Computed values

Q: What does r2SCAN ΔSCF on r2SCAN+rVV10 geometries give for an F atom (bonded to Hf of the surface; accepting an H bond from N; one of 2 alike) of reacted ClF3 (split into ClF (with no bond to the surface) and 2 × F (on Hf)) on aminated monoclinic HfO₂(001) slab with 3.8 NH₂ and 3.8 OH per nm², both in bridge sites (adsorbed at a surface density of 0.95 × 10¹⁴ per cm²) (remark: not checked against measurements; the surface is metastable, as it has a lower form; other products may be lower)?
A: The core-level F 1s binding-energy shift (relative to F bonded to Cl in gaseous ClF3, a mean over 3 such atoms) is -5.12 eV, the initial-state part of the F 1s shift (relative to F bonded to Cl in gaseous ClF3, a mean over 3 such atoms) is -3.95 eV and the final-state (screening) part of the F 1s shift (relative to F bonded to Cl in gaseous ClF3, a mean over 3 such atoms) is -1.17 eV.